Calculations on neutral tin on the selenium site (site 3 of 8) in TiSn2PtSe8 [P1, no. 1] (24 atoms per supercell) with HSE06 hybrid DFT (remark: doubtful: the run may have ended in a false, metastable or unconverged electronic or spin state) yield an average DOS within approximately ±0.4 eV of the Fermi level of 0.205 states/eV per atom.
Calculations on Pb substituting for Ga (next to 1 In and 3 Se) in InGaSe2 [P-6m2] (1 in 12) with DFT-LDA (remark: doubtful) yield a total spin magnetic moment of the cell of 0.333 μ_B and a maximum local spin moment of 0.085 μ_B.
With HSE06 hybrid DFT, we obtain for a (010) film of dicopper tin trisulfide (thickness: approx. 11 Å, indexing: ordered cell, substitution: Se for outermost S) a valence band maximum below the vacuum level of 5.08 eV.
Calculations on Mg4La2PtAg [Amm2, no. 38] with rMGGAC yield an average DOS within approximately ±0.2 eV of the Fermi level of 0.470 states/eV per atom.